DFT results

InGaZnO4 [P2/m], Mn on Ga's site, Ga and Zn ordered in rows, charge +2, spin 1, about Cs symmetry, nucleus: In with 6 O at 2.15 to 2.34 Å, 3.61 Å from the atom with the most spin by DFT-HSE06 (remark: the isotropic part lacks core polarization) => ¹¹⁵In isotropic hyperfine constant 4.86 MHz, anisotropic ¹¹⁵In hyperfine interaction constant b (A∥ = a + 2b) 1.38 MHz
bixbyite In2O3, Y_In center, charge +1, spin 1/2, on the In site with 6 O at a mean 2.19 Å, about C2 symmetry, nucleus: In with 6 O at 2.12 to 2.23 Å, 4.96 Å from the atom with the most spin, mean of 2 alike by DFT-HSE06 (remark: the isotropic part lacks core polarization) => ¹¹⁵In isotropic hyperfine constant -15.1 MHz, anisotropic ¹¹⁵In hyperfine interaction constant b (A∥ = a + 2b) 0.49 MHz